Simulation summary

Within DFT-r2SCAN, the Lu-Zr-Ni compound Lu3Zr3Ni2 (Amm2, No. 38) is found to have an E(lowest non-FM order) − E(FM) of 10 meV per magnetic atom.
Within DFT-r2SCAN, the (210) surface plane of Sc-Os-In compound Sc5Os4In (P4/m, No. 83) is found to have a surface formation energy of 2.08 J m-2.
The (10-14) surface plane of magnesium aluminum oxide (Mg13Al2O16) (R-3m, No. 166) was studied in DFT-r2SCAN, where its surface formation energy equals 1.11 J m-2.
The (001) surface plane of RbLaTa2O7 (rubidium lanthanum tantalate) (P4/mmm, No. 123) was studied in DFT-r2SCAN, where its ionization energy equals 4.73 eV.